DFT results

| formula | symmetry | case | functional | remark | result |
|---|---|---|---|---|---|
| BaRhIrSn2 | I-4m2 | - | PET-OMat-S (machine-learned potential) | without LO-TO splitting | maximum zone-center phonon frequency (no LO-TO splitting) 201 cm⁻¹ |
| CaAu2In2 | - | (100)-cut slab, ~9 Å thick, indexed on the ordered crystal's axes, outermost In replaced by Sn | r2SCAN meta-GGA | - | DOS near EF (about ±0.2 eV) 0.558 states/eV per atom |